Computed values

Cs2KCu3AsP [R3m]
functional: r²SCAN
directional harmonic mean hole mass ⟨1/m$_{h}$*⟩⁻¹: 1.420 mₑ

intermetallic Ir$_{2}$In$_{3}$ [P-3m1, trigonal]
functional: optB88-vdW
calculated band-gap energy: 0.00 eV

intermetallic MoCr$_{5}$AlGa [P-4m2, tetragonal], 2:2 superlattice
functional: LDA
DOS within ~0.4 eV of E$_{F}$: 0.658 states/eV per atom

Au3GaSe4 [I-42m]
functional: r2SCAN+D4
formation energy per atom: -0.11 eV per atom

titanium cobalt antimonide (Ti$_{2}$CoSb) [P2$_{1}$/m, monoclinic]
functional: LDA
remark: doubtful: it includes the strain energy of another functional's geometry
formation energy per atom: -0.44 eV per atom

titanium tin nitride (Ti$_{3}$SnN) [Cmcm, orthorhombic]
functional: GGA-PBEsol
incompressibility: 150 GPa

zinc cadmium arsenide (ZnCdAs$_{4}$) [P222$_{1}$, orthorhombic], 2:2 superlattice
functional: GGA-PBEsol
Voigt–Reuss–Hill shear modulus: 24.26 GPa
VRH Young's modulus: 62.58 GPa
Voigt-Reuss-Hill Poisson ratio ν$_{VRH}$: 0.290
longitudinal wave speed c$_{L}$ in a polycrystal: 3.754 km s⁻¹
polycrystalline transverse sound velocity: 2.042 km s⁻¹
Θ$_{D}$ (elastic): 239.5 K

intermetallic YLu [P-3m1, trigonal], 2:2 superlattice
functional: GGA-PBEsol
Θ$_{D}$ (elastic): 218.6 K

rock-salt HfN [Fm-3m]
functional: GGA-PBEsol
formation energy per atom: -1.88 eV per atom
lab value: formation enthalpy -369.2 kJ/mol (298.15 K)

intermetallic TiNbCu$_{4}$Al$_{2}$ [P4/mmm, tetragonal], 1:1 superlattice
functional: PBEsol+SOC
DOS within ~0.4 eV of E$_{F}$: 0.592 states/eV per atom
maximum spin magnetic moment on a single atom: 0.443 μB
maximum absolute local orbital moment: 0.007 μB

indium gold antimonide (InAu$_{2}$Sb) [Amm2, orthorhombic]
functional: r2SCAN+D4
DOS within ~0.4 eV of E$_{F}$: 0.367 states/eV per atom

Ca$_{2}$MgBeSb$_{2}$H$_{2}$ [P3m1, trigonal], 1:1 superlattice
functional: r²SCAN
formation energy per atom: -0.64 eV per atom